GaSb2S4Cl (P21/m) was studied in G₀W₀@r2SCAN (with r2SCAN's spin-orbit coupling added), where its calculated spin-orbit-corrected G0W0 minimum direct gap equals 2.75 eV and its calculated offset of the smallest direct gap above the band gap in G0W0 with SOC equals 0.13 eV.
rhombohedral WAl2N4 (R-3, rhombohedral) was studied in G₀W₀@r2SCAN (with r2SCAN's spin-orbit coupling added), where its calculated spin-orbit-corrected G0W0 minimum direct gap equals 4.39 eV and its calculated offset of the smallest direct gap above the band gap in G0W0 with SOC equals 0.08 eV.
Within G₀W₀@r2SCAN (with r2SCAN's spin-orbit coupling added), monoclinic perovskite bismuth scandium oxide is found to have a calculated spin-orbit-corrected G0W0 minimum direct gap of 4.12 eV and a calculated offset of the smallest direct gap above the band gap in G0W0 with SOC of 0.16 eV.
Within G₀W₀@r2SCAN (with r2SCAN's spin-orbit coupling added), monoclinic Cd2Tl6Br3Cl7 (Pm, monoclinic) is found to have a calculated spin-orbit-corrected G0W0 minimum direct gap of 3.94 eV and a calculated offset of the smallest direct gap above the band gap in G0W0 with SOC of 0.13 eV.